Calculated properties

non-crystalline HfO2 with 6.7 surface OH groups per square nanometer, reaction [C6H6N]* + Hf(NO3)4 → NO3* + [C6H6N]Hf(NO3)3 at a full inhibitor layer of aniline (bound by aniline + OH* → C6H6N* + H2O; 4.2 per nm²), less one molecule per cell,, 1.19 nm² of surface per supercell by HSE06-D3(BJ)//r2SCAN+rVV10 (remark: not checked against measurements; in the adsorbed product the ligand only bridges to the surface; one patch of a glass that a learned potential made) => reaction energy from the separated reactants to the adsorbed products -0.45 eV